{"formula": "hexagonal Hf3RhCo2Al3", "sg": "P-62m", "xc": "r2SCAN-L", "density of states within about 0.2 eV of the Fermi level [states/eV per atom]": 0.622}